DFT results

ωB97M-V/SMD//B3LYP-D4 gives HF2⁻-induced rupture of the Ge–Ge bond in the model germanium cluster GeH(GeH3)2-GeH3 in water with NH4⁺ present (3 further explicit waters, etchant at 1 mol/L, its parts already together, direct path with no adduct) (remark: this method missed its lab check; the change with temperature is unreliable; rough, as its top isn't a saddle; ωB97M-V's barriers for Ge and SiGe are far above those from measured etch rates) an effective activation Gibbs energy at 80 °C (maximum rise above the lowest preceding minimum, reactants included) of 165.6 kJ mol⁻¹ and a log10 of the Eyring rate constant per bond (s⁻¹) at 80 °C and 1 M preassociated etchant of -11.6.
ωB97M-V/SMD//B3LYP-D4 gives the aqueous cleavage of the Si-Br bond of Si(SiH3)3-Br (a cluster model of silicon after a halogen's etch) by HF (6 further explicit waters, etchant at 1 mol/L, associative path) (remark: this method missed its lab check; the change with temperature is unreliable; rough, as its top isn't a saddle) an effective activation Gibbs energy at 80 °C (maximum rise above the lowest preceding minimum, reactants included) of 44.0 kJ mol⁻¹ and a per-bond log10 TST rate (rate in s⁻¹) for 1 M etchant at T = 80 °C of 6.4.
ωB97M-V/SMD//B3LYP-D4 gives the aqueous cleavage of the Si-C bond of Si(OH)2F-CH3 (a cluster model of a low-k organosilicate) by NH2O⁻ (3 further explicit waters, etchant at 1 mol/L, associative path) (remark: this method missed its lab check; the change with temperature is unreliable; B3LYP-D4 and ωB97M-V disagree, so the saddle may be misplaced) an effective activation Gibbs energy at 80 °C (maximum rise above the lowest preceding minimum, reactants included) of 145.0 kJ mol⁻¹ and a per-bond log10 TST rate (rate in s⁻¹) for 1 M etchant at T = 80 °C of -8.6.
ωB97M-V/SMD//B3LYP-D4 predicts that water attack on cluster-modeled SiGe (SiH2(GeH3)-GeH3) with Si-Ge bond rupture in aqueous solution (2 further explicit waters, in pure water, direct path with no adduct) (remark: this method missed its lab check; the change with temperature is unreliable; rough, as its top isn't a saddle; ωB97M-V's barriers for Ge and SiGe are far above those from measured etch rates) has an effective activation Gibbs energy at 80 °C (maximum rise above the lowest preceding minimum, reactants included) of 135.0 kJ mol⁻¹, a decadic logarithm of the Eyring–Polanyi rate per bond in s⁻¹ at 80 °C in neat water of -7.1, an effective activation Gibbs energy at 160 °C (maximum rise above the lowest preceding minimum, reactants included) of 147.4 kJ mol⁻¹ and a decadic logarithm of the Eyring–Polanyi rate per bond in s⁻¹ at 160 °C in neat water of -4.8.
ωB97M-V/SMD//B3LYP-D4 predicts that the aqueous oxidation of the Si-H bond of Si(OH)3-H by H2O2 with HF (3 further explicit waters, etchant at 1 mol/L, its parts already together, multistep oxidation) (remark: this method missed its lab check; the change with temperature is unreliable) has an effective activation Gibbs energy at 80 °C (maximum rise above the lowest preceding minimum, reactants included) of 130.3 kJ mol⁻¹ and a log10 of the Eyring rate constant per bond (s⁻¹) at 80 °C and 1 M preassociated etchant of -6.4.
ωB97M-V/SMD//B3LYP-D4 predicts that Si–As bond rupture of SiH2(OH)–AsH2, a Si:As cluster model, by water-solvated NH2O⁻ (3 further explicit waters, etchant at 1 mol/L, associative path) (remark: this method missed its lab check; the change with temperature is unreliable) has an effective activation Gibbs energy at 80 °C (maximum rise above the lowest preceding minimum, reactants included) of 35.5 kJ mol⁻¹ and a per-bond log10 TST rate (rate in s⁻¹) for 1 M etchant at T = 80 °C of 7.6.
ωB97M-V/SMD//B3LYP-D4 gives the cleavage of the Si-N bond in Si(NHSiH3)(OH)2-NHSiH3 (Si3N4 cluster model) by aqueous F⁻ in the presence of NH4⁺ (3 further explicit waters, etchant at 1 mol/L, its parts already together, associative path) (remark: this method missed its lab check; the change with temperature is unreliable; ωB97M-V's Si-N barriers are far below those from measured etch rates) an effective activation Gibbs energy at 80 °C (maximum rise above the lowest preceding minimum, reactants included) of 53.4 kJ mol⁻¹ and a log10 of the Eyring rate constant per bond (s⁻¹) at 80 °C and 1 M preassociated etchant of 5.0.
ωB97M-V/SMD//B3LYP-D4 gives Si-N bond breaking by H2PO4⁻(aq) in SiCN modeled as a Si(CH3)2(NH2)-NHSiH3 cluster (3 further explicit waters, etchant at 1 mol/L, associative path) (remark: this method missed its lab check; the change with temperature is unreliable; ωB97M-V's Si-N barriers are far below those from measured etch rates) an effective activation Gibbs energy at 80 °C (maximum rise above the lowest preceding minimum, reactants included) of 50.9 kJ mol⁻¹, a per-bond log10 TST rate (rate in s⁻¹) for 1 M etchant at T = 80 °C of 5.3, an effective activation Gibbs energy at 160 °C (maximum rise above the lowest preceding minimum, reactants included) of 66.3 kJ mol⁻¹ and a per-bond log10 TST rate (rate in s⁻¹) for 1 M etchant at T = 160 °C of 5.0.
ωB97M-V/SMD//B3LYP-D4 gives the aqueous cleavage of the Ge-Ge bond of Ge(OGeH3)2(GeH3)-GeH3 (a cluster model of germanium under its native oxide) by HF (3 further explicit waters, etchant at 1 mol/L, associative path) (remark: this method missed its lab check; the change with temperature is unreliable; rough, as its top isn't a saddle; ωB97M-V's barriers for Ge and SiGe are far above those from measured etch rates) an effective activation Gibbs energy at 80 °C (maximum rise above the lowest preceding minimum, reactants included) of 134.6 kJ mol⁻¹ and a per-bond log10 TST rate (rate in s⁻¹) for 1 M etchant at T = 80 °C of -7.0.
ωB97M-V/SMD//B3LYP-D4 predicts that the aqueous oxidation of the Ge-Si bond of GeH(OH)2-SiH3 (a cluster model of SiGe) by H2SO5 (3 further explicit waters, etchant at 1 mol/L, its parts already together, multistep oxidation) (remark: this method missed its lab check; the change with temperature is unreliable; ωB97M-V's barriers for Ge and SiGe are far above those from measured etch rates) has an effective activation Gibbs energy at 80 °C (maximum rise above the lowest preceding minimum, reactants included) of 88.6 kJ mol⁻¹, a log10 of the Eyring rate constant per bond (s⁻¹) at 80 °C and 1 M preassociated etchant of -0.2, an effective activation Gibbs energy at 130 °C (maximum rise above the lowest preceding minimum, reactants included) of 98.7 kJ mol⁻¹ and a log10 of the Eyring rate constant per bond (s⁻¹) at 130 °C and 1 M preassociated etchant of 0.1.
ωB97M-V/SMD//B3LYP-D4 predicts that the aqueous cleavage of the Si-O bond of Si(OH)-O at a bridgehead of the cage Si(OSiH2O)3SiH (a cluster model of SiO2) by water (helped by H3PO4) (3 further explicit waters, etchant at 1 mol/L, associative path) (remark: this method missed its lab check; the change with temperature is unreliable) has an effective activation Gibbs energy at 80 °C (maximum rise above the lowest preceding minimum, reactants included) of 101.9 kJ mol⁻¹, a per-bond log10 TST rate (rate in s⁻¹) for 1 M etchant at T = 80 °C of -2.2, an effective activation Gibbs energy at 160 °C (maximum rise above the lowest preceding minimum, reactants included) of 121.8 kJ mol⁻¹ and a per-bond log10 TST rate (rate in s⁻¹) for 1 M etchant at T = 160 °C of -1.7.
ωB97M-V/SMD//B3LYP-D4 gives the Si-O hydrolysis step in acidic wet etching of SiO2 (modeled by the Si(OH)3-OSi(OH)2F cluster) with aqueous H3O⁺ (3 further explicit waters, etchant at 1 mol/L, associative path) (remark: this method missed its lab check; the change with temperature is unreliable; a structure keeps a stray imaginary mode; probably too high, as the hydronium must stay beside the bond) an effective activation Gibbs energy at 80 °C (maximum rise above the lowest preceding minimum, reactants included) of 101.1 kJ mol⁻¹, a per-bond log10 TST rate (rate in s⁻¹) for 1 M etchant at T = 80 °C of -2.1, an effective activation Gibbs energy at 160 °C (maximum rise above the lowest preceding minimum, reactants included) of 118.8 kJ mol⁻¹ and a per-bond log10 TST rate (rate in s⁻¹) for 1 M etchant at T = 160 °C of -1.4.
ωB97M-V/SMD//B3LYP-D4 predicts that aqueous Si-N acid hydrolysis of Si(NH2)2(OH)-NHSiH3 (SiN cluster model) with H3O⁺ (2 further explicit waters, etchant at 1 mol/L, associative path) (remark: this method missed its lab check; the change with temperature is unreliable; probably overstates the barrier, as another protonated group would leave first; ωB97M-V's Si-N barriers are far below those from measured etch rates) has an effective activation Gibbs energy at 80 °C (maximum rise above the lowest preceding minimum, reactants included) of 62.4 kJ mol⁻¹, a per-bond log10 TST rate (rate in s⁻¹) for 1 M etchant at T = 80 °C of 3.6, an effective activation Gibbs energy at 160 °C (maximum rise above the lowest preceding minimum, reactants included) of 65.3 kJ mol⁻¹ and a per-bond log10 TST rate (rate in s⁻¹) for 1 M etchant at T = 160 °C of 5.1.
ωB97M-V/SMD//B3LYP-D4 gives Mo-O bond breaking by OH⁻(aq) in MoO3 modeled as a MoO2(OH)-OMoO2OH cluster (2 further explicit waters, etchant at 1 mol/L, hydrolysis) (remark: this method missed its lab check; the change with temperature is unreliable; the metal has fewer neighbors than in many solids, so may react far more easily than its film; the metal may hold too few waters; ωB97M-V's barriers on metals are below measured ones; forms with a further bridge, which can be much lower, were left out) an effective activation Gibbs energy at 80 °C (maximum rise above the lowest preceding minimum, reactants included) of 25.4 kJ mol⁻¹ and a per-bond log10 TST rate (rate in s⁻¹) for 1 M etchant at T = 80 °C of 9.1.
ωB97M-V/SMD//B3LYP-D4 gives W-O bond breaking by HF(aq) in WO3 modeled as a WO2(OH)-OWO2OH cluster (6 further explicit waters, etchant at 1 mol/L, a path on which the metal first binds the new group) (remark: this method missed its lab check; the change with temperature is unreliable; the metal has fewer neighbors than in many solids, so may react far more easily than its film; the metal may hold too few waters; ωB97M-V's barriers on metals are below measured ones; forms with a further bridge, which can be much lower, were left out) an effective activation Gibbs energy at 80 °C (maximum rise above the lowest preceding minimum, reactants included) of 63.7 kJ mol⁻¹ and a per-bond log10 TST rate (rate in s⁻¹) for 1 M etchant at T = 80 °C of 3.4.
ωB97M-V/SMD//B3LYP-D4 gives the Si-O hydrolysis step in acidic wet etching of SiO2 (modeled by the Si(OSiH3)(OH)2-OSiH3 cluster) with aqueous H3O⁺ (2 further explicit waters, etchant at 1 mol/L, associative path) (remark: this method missed its lab check; the change with temperature is unreliable; probably too high, as the hydronium must stay beside the bond) an effective activation Gibbs energy at 80 °C (maximum rise above the lowest preceding minimum, reactants included) of 92.7 kJ mol⁻¹, a per-bond log10 TST rate (rate in s⁻¹) for 1 M etchant at T = 80 °C of -0.8, an effective activation Gibbs energy at 160 °C (maximum rise above the lowest preceding minimum, reactants included) of 107.0 kJ mol⁻¹ and a per-bond log10 TST rate (rate in s⁻¹) for 1 M etchant at T = 160 °C of 0.0.
ωB97M-V/SMD//B3LYP-D4 gives H3PO4-mediated Si–N bond cleavage in the Si(NH2)2(OH)-NHSiH3 cluster model of SiN_x in water (1 further explicit water, etchant at 1 mol/L, associative path) (remark: this method missed its lab check; the change with temperature is unreliable; probably overstates the barrier, as another protonated group would leave first; ωB97M-V's Si-N barriers are far below those from measured etch rates) an effective activation Gibbs energy at 80 °C (maximum rise above the lowest preceding minimum, reactants included) of 41.6 kJ mol⁻¹, a per-bond log10 TST rate (rate in s⁻¹) for 1 M etchant at T = 80 °C of 6.7, an effective activation Gibbs energy at 160 °C (maximum rise above the lowest preceding minimum, reactants included) of 42.8 kJ mol⁻¹ and a per-bond log10 TST rate (rate in s⁻¹) for 1 M etchant at T = 160 °C of 7.8.
ωB97M-V/SMD//B3LYP-D4 predicts that the aqueous cleavage of the Si-Si bond of SiH2(OH)-SiH3 (a cluster model of silicon) by water (helped by H3PO4) (3 further explicit waters, etchant at 1 mol/L, direct path with no adduct) (remark: this method missed its lab check; the change with temperature is unreliable) has an effective activation Gibbs energy at 80 °C (maximum rise above the lowest preceding minimum, reactants included) of 125.3 kJ mol⁻¹, a per-bond log10 TST rate (rate in s⁻¹) for 1 M etchant at T = 80 °C of -5.7, an effective activation Gibbs energy at 160 °C (maximum rise above the lowest preceding minimum, reactants included) of 141.3 kJ mol⁻¹ and a per-bond log10 TST rate (rate in s⁻¹) for 1 M etchant at T = 160 °C of -4.1.
ωB97M-V/SMD//B3LYP-D4 predicts that Ta-O bond breaking by HF(aq) in Ta2O5 modeled as a TaO(OH)2-OTaO(OH)2 cluster (4 further explicit waters, etchant at 1 mol/L, a path on which the metal first binds the new group) (remark: this method missed its lab check; the change with temperature is unreliable; the vibrations don't confirm a saddle; the metal has fewer neighbors than in many solids, so may react far more easily than its film; the metal may hold too few waters; ωB97M-V's barriers on metals are below measured ones; forms with a further bridge, which can be much lower, were left out) has an effective activation Gibbs energy at 80 °C (maximum rise above the lowest preceding minimum, reactants included) of 66.9 kJ mol⁻¹ and a per-bond log10 TST rate (rate in s⁻¹) for 1 M etchant at T = 80 °C of 3.0.
ωB97M-V/SMD//B3LYP-D4 gives the aqueous cleavage of the Si-C bond of Si(OH)2F-CH2SiH3 (a cluster model of SiC or SiCO) by OH⁻ with N(CH3)4⁺ (3 further explicit waters, etchant at 1 mol/L, its parts already together, associative path) (remark: this method missed its lab check; the change with temperature is unreliable) an effective activation Gibbs energy at 80 °C (maximum rise above the lowest preceding minimum, reactants included) of 115.5 kJ mol⁻¹ and a log10 of the Eyring rate constant per bond (s⁻¹) at 80 °C and 1 M preassociated etchant of -4.2.
ωB97M-V/SMD//B3LYP-D4 predicts that acetic acid-induced Si–O scission in SiF3-OSi(OH)3 (a cluster mimicking SiO2) in aqueous medium (3 further explicit waters, etchant at 1 mol/L, associative path) (remark: this method missed its lab check; the change with temperature is unreliable) has an effective activation Gibbs energy at 80 °C (maximum rise above the lowest preceding minimum, reactants included) of 60.8 kJ mol⁻¹ and a per-bond log10 TST rate (rate in s⁻¹) for 1 M etchant at T = 80 °C of 3.9.
ωB97M-V/SMD//B3LYP-D4 predicts that aqueous-phase Si-N cleavage by HF + HCl in Si(NHSiH3)2(NH2)-NH2 (SiN cluster model) (3 further explicit waters, etchant at 1 mol/L, its parts already together, associative path) (remark: this method missed its lab check; the change with temperature is unreliable; ωB97M-V's Si-N barriers are far below those from measured etch rates) has an effective activation Gibbs energy at 80 °C (maximum rise above the lowest preceding minimum, reactants included) of 53.8 kJ mol⁻¹ and a log10 of the Eyring rate constant per bond (s⁻¹) at 80 °C and 1 M preassociated etchant of 4.9.
ωB97M-V/SMD//B3LYP-D4 gives the aqueous cleavage of the Si-Ge bond of SiH(OH)2-GeH3 (a cluster model of SiGe) by HF with H3O⁺ (3 further explicit waters, etchant at 1 mol/L, its parts already together, associative path) (remark: this method missed its lab check; the change with temperature is unreliable; ωB97M-V's barriers for Ge and SiGe are far above those from measured etch rates) an effective activation Gibbs energy at 80 °C (maximum rise above the lowest preceding minimum, reactants included) of 84.2 kJ mol⁻¹ and a log10 of the Eyring rate constant per bond (s⁻¹) at 80 °C and 1 M preassociated etchant of 0.4.
ωB97M-V/SMD//B3LYP-D4 gives Ge-H bond oxidation by H2O2 with NH3 in aqueous solution, GeH2(GeH3)-H cluster model of germanium (3 further explicit waters, etchant at 1 mol/L, its parts already together, one-step oxidation) (remark: this method missed its lab check; the change with temperature is unreliable; B3LYP-D4 and ωB97M-V disagree, so the saddle may be misplaced; probably too high, as this functional overestimates saddles with a long O-O bond; ωB97M-V's barriers for Ge and SiGe are far above those from measured etch rates) an effective activation Gibbs energy at 80 °C (maximum rise above the lowest preceding minimum, reactants included) of 169.7 kJ mol⁻¹ and a log10 of the Eyring rate constant per bond (s⁻¹) at 80 °C and 1 M preassociated etchant of -12.2.
ωB97M-V/SMD//B3LYP-D4 predicts that aq. H2O2 oxidation of SiH2(GeH3)-GeH3 (Si-Ge bond, SiGe cluster model) (1 further explicit water, etchant at 1 mol/L, one-step oxidation) (remark: this method missed its lab check; the change with temperature is unreliable; ωB97M-V's barriers for Ge and SiGe are far above those from measured etch rates) has an effective activation Gibbs energy at 80 °C (maximum rise above the lowest preceding minimum, reactants included) of 148.8 kJ mol⁻¹ and a per-bond log10 TST rate (rate in s⁻¹) for 1 M etchant at T = 80 °C of -9.1.
ωB97M-V/SMD//B3LYP-D4 gives the aqueous cleavage of the Al-P bond of AlCl2(H2O)-PH2 (a cluster model of AlP) by HBr (3 further explicit waters, etchant at 1 mol/L, its parts already together, a path on which the metal first binds the new group) (remark: this method missed its lab check; the change with temperature is unreliable; the metal has fewer neighbors than in many solids, so may react far more easily than its film; the metal may hold too few waters; ωB97M-V's barriers on metals are below measured ones) an effective activation Gibbs energy at 80 °C (maximum rise above the lowest preceding minimum, reactants included) of 45.9 kJ mol⁻¹ and a log10 of the Eyring rate constant per bond (s⁻¹) at 80 °C and 1 M preassociated etchant of 6.1.
ωB97M-V/SMD//B3LYP-D4 predicts that the hydrolytic splitting of the Ge–Ge bond of the Ge model cluster Ge(GeH3)2(OH)-GeH3 in water with the help of NH3 (3 further explicit waters, etchant at 1 mol/L, associative path) (remark: this method missed its lab check; the change with temperature is unreliable; ωB97M-V's barriers for Ge and SiGe are far above those from measured etch rates) has an effective activation Gibbs energy at 80 °C (maximum rise above the lowest preceding minimum, reactants included) of 129.4 kJ mol⁻¹ and a per-bond log10 TST rate (rate in s⁻¹) for 1 M etchant at T = 80 °C of -6.3.
ωB97M-V/SMD//B3LYP-D4 gives the wet-etch step in which H2O2 cleaves the Ga-N bond of Ga(NH2)2(NH3)-NHGa(NH2)2(NH3), a cluster representing GaN, in water without breaking its own O-O bond (3 further explicit waters, etchant at 1 mol/L, a path on which the metal first binds the new group) (remark: this method missed its lab check; the change with temperature is unreliable; the metal has fewer neighbors than in many solids, so may react far more easily than its film; the metal may hold too few waters; ωB97M-V's barriers on metals are below measured ones; forms with a further bridge, which can be much lower, were left out) an effective activation Gibbs energy at 80 °C (maximum rise above the lowest preceding minimum, reactants included) of 45.6 kJ mol⁻¹ and a per-bond log10 TST rate (rate in s⁻¹) for 1 M etchant at T = 80 °C of 6.1.
ωB97M-V/SMD//B3LYP-D4 gives the aqueous oxidation of the Si-H bond of Si(SiH3)F2-H (a cluster model of silicon) by H2O2 with HCl (3 further explicit waters, etchant at 1 mol/L, its parts already together, multistep oxidation) (remark: this method missed its lab check; the change with temperature is unreliable) an effective activation Gibbs energy at 80 °C (maximum rise above the lowest preceding minimum, reactants included) of 112.4 kJ mol⁻¹ and a log10 of the Eyring rate constant per bond (s⁻¹) at 80 °C and 1 M preassociated etchant of -3.8.
ωB97M-V/SMD//B3LYP-D4 gives Si-N scission by HO2⁻(aq) (no O-O scission in the anion, SiCN modeled as the cluster Si(CH3)3-NHSiH3) (3 further explicit waters, etchant at 1 mol/L, direct path with no adduct) (remark: this method missed its lab check; the change with temperature is unreliable; ωB97M-V's Si-N barriers are far below those from measured etch rates) an effective activation Gibbs energy at 80 °C (maximum rise above the lowest preceding minimum, reactants included) of 92.3 kJ mol⁻¹ and a per-bond log10 TST rate (rate in s⁻¹) for 1 M etchant at T = 80 °C of -0.8.
ωB97M-V/SMD//B3LYP-D4 gives Si-O bond breaking by HF2⁻(aq) in SiO2 modeled as a Si(OH)2F-OSiH3 cluster (1 further explicit water, etchant at 1 mol/L, associative path) (remark: this method missed its lab check; the change with temperature is unreliable; with so few waters the barrier may be far off) an effective activation Gibbs energy at 80 °C (maximum rise above the lowest preceding minimum, reactants included) of 41.6 kJ mol⁻¹ and a per-bond log10 TST rate (rate in s⁻¹) for 1 M etchant at T = 80 °C of 6.7.
ωB97M-V/SMD//B3LYP-D4 gives the wet-etch step in which aqueous HF2⁻ and NH4⁺ together break the Mo-O bond of the MoO3 model MoO2(OH)-OMoO2OH (3 further explicit waters, etchant at 1 mol/L, its parts already together, a path on which the metal first binds the new group) (remark: this method missed its lab check; the change with temperature is unreliable; a lower path may exist; the metal has fewer neighbors than in many solids, so may react far more easily than its film; the metal may hold too few waters; ωB97M-V's barriers on metals are below measured ones; forms with a further bridge, which can be much lower, were left out) an effective activation Gibbs energy at 80 °C (maximum rise above the lowest preceding minimum, reactants included) of 42.4 kJ mol⁻¹ and a log10 of the Eyring rate constant per bond (s⁻¹) at 80 °C and 1 M preassociated etchant of 6.6.